| crystal | space group | theory | result | measured |
|---|---|---|---|---|
| AlB2-type Ga2Ca | - | r²SCAN | density 4.35 g/cm³; energy above competing phases 20 meV/atom; cohesive energy 3.17 eV/atom; states at Fermi level 0.45 per eV per atom | - |
| RaIF | P4/nmm | r²SCAN | density 6.56 g/cm³; energy above competing phases -70 meV/atom; cohesive energy 4.34 eV/atom | - |
| rhombohedral SrGeF | R-3m, rhombohedral | r²SCAN | density 4.63 g/cm³; energy above competing phases 41 meV/atom; cohesive energy 4.54 eV/atom | - |
| M-type lutetium tantalate | C2/c, monoclinic | r2SCAN+rVV10 | density 9.92 g/cm³; energy above competing phases -67 meV/atom; cohesive energy 7.63 eV/atom | LuTaO4 (phase not stated): density 9.75 g/cm³ |
| rock-salt lanthanum monotelluride | Fm-3m, cubic | r2SCAN+rVV10 | density 6.56 g/cm³; energy above competing phases -109 meV/atom; cohesive energy 5.21 eV/atom; states at Fermi level 0.69 per eV per atom | density 6.68 g/cm³ (cubic, theoretical density) |
| NaPtP | P-6m2 | PBEsol | density 6.94 g/cm³; states at Fermi level 0.45 per eV per atom | - |
| orthorhombic Ni5LaSb3 | Cmcm, orthorhombic | PBEsol | density 8.57 g/cm³; states at Fermi level 0.69 per eV per atom | - |
| tetragonal Al2SrTe4 | I422, tetragonal | r2SCAN+rVV10 | density 4.69 g/cm³; cohesive energy 3.76 eV/atom | - |